Within LAK on r²SCAN geometries, a Zn atom (bonded to 4 O; 2.86 Å from the defect) at interstitial H (charge -1; as H on metal; nearest metals Zn at 1.7 Å, In at 1.9 Å, Zn at 2.8 Å, Zn at 2.9 Å and Zn at 3.2 Å) in In-Ga-Zn oxide (amorphous, 1:3:6 metal atomic ratio) (remark: such values missed their lab check; a learned potential made the glass; usually not the lowest form at this charge) is found to have a nuclear quadrupole coupling constant C_Q of ⁶⁷Zn of 25.9 MHz.

a parallel-plate capacitor of wurtzite-type AlN(0001) with both Al(110) plates grounded (8 cation layers thick, fcc Al strained to match the film, abrupt interfaces, single domain) was studied in LDA on r²SCAN+rVV10 geometries (remark: not checked against measurements), where its out-of-plane E-field in the film (negative if depolarizing) equals 0.2 MV/cm.